Calculated properties

Formula; Case; Functional; Remark; Result
gaseous Ru(NH3); name: ammineruthenium; B2GP-PLYP-D3(BJ)//ωB97X-D3(BJ); "the singlet is spin-contaminated, so the true gap may differ much; a ground state's spin is unsure"; singlet–quintet electronic energy gap, E(singlet) − E(quintet) 0.43 eV
gaseous RuOBr⁻; quintet, anion of: bromooxoruthenium; ωB97M-V//ωB97X-D3(BJ); the singlet is spin-contaminated, so the true gap may differ much; singlet–quintet electronic energy gap, E(singlet) − E(quintet) 0.39 eV
gaseous RuMeF2⁺; quintet, cation of: difluoro(methyl)ruthenium; r2SCAN-D4//ωB97X-D3(BJ); "the singlet is spin-contaminated, so the true gap may differ much; a ground state's spin is unsure"; singlet–quintet electronic energy gap, E(singlet) − E(quintet) 0.53 eV
gaseous RuF4; name: ruthenium tetrafluoride; PBE0-D3(BJ)//ωB97X-D3(BJ); -; "singlet–quintet electronic energy gap, E(singlet) − E(quintet) 0.75 eV; triplet–quintet electronic energy gap, E(triplet) − E(quintet) 0.62 eV"
gaseous WFCl2⁻; quintet, anion of: dichlorofluorotungsten; ωB97M-V//ωB97X-D3(BJ); "the singlet is spin-contaminated, so the true gap may differ much; a ground state's spin is unsure"; singlet–quintet electronic energy gap, E(singlet) − E(quintet) 0.43 eV
gaseous MoSCl⁻; quintet, anion of: chlorosulfidomolybdenum; PBE0-D3(BJ)//ωB97X-D3(BJ); the singlet is spin-contaminated, so the true gap may differ much; singlet–quintet electronic energy gap, E(singlet) − E(quintet) 0.81 eV
gaseous Ru(Me-amd)⁻; quintet, anion of: (N,N'-dimethylacetamidinato)ruthenium; r2SCAN-D4//ωB97X-D3(BJ); the singlet is spin-contaminated, so the true gap may differ much; singlet–quintet electronic energy gap, E(singlet) − E(quintet) 0.28 eV
gaseous RuOI⁻; quintet, anion of: iodooxoruthenium; B2GP-PLYP-D3(BJ)//ωB97X-D3(BJ); the singlet is spin-contaminated, so the true gap may differ much; singlet–quintet electronic energy gap, E(singlet) − E(quintet) 0.51 eV
gaseous MoH(CO)⁻; quintet, anion of: carbonylhydridomolybdenum; B2GP-PLYP-D3(BJ)//ωB97X-D3(BJ); "the singlet is spin-contaminated, so the true gap may differ much; a ground state's spin is unsure; spin-contaminated"; singlet–quintet electronic energy gap, E(singlet) − E(quintet) -0.09 eV
gaseous RuF3Cl; name: chlorotrifluororuthenium; PBE0-D3(BJ)//ωB97X-D3(BJ); a ground state's spin is unsure; "singlet–quintet electronic energy gap, E(singlet) − E(quintet) 0.43 eV; triplet–quintet electronic energy gap, E(triplet) − E(quintet) 0.36 eV"
gaseous WCl2; name: tungsten dichloride; PBE0-D3(BJ)//ωB97X-D3(BJ); "the singlet is spin-contaminated, so the true gap may differ much; a ground state's spin is unsure"; singlet–quintet electronic energy gap, E(singlet) − E(quintet) 0.71 eV
gaseous RuF5⁻; quintet, anion of: ruthenium pentafluoride; PBE0-D3(BJ)//ωB97X-D3(BJ); "the singlet is spin-contaminated, so the true gap may differ much; a ground state's spin is unsure"; singlet–quintet electronic energy gap, E(singlet) − E(quintet) 0.54 eV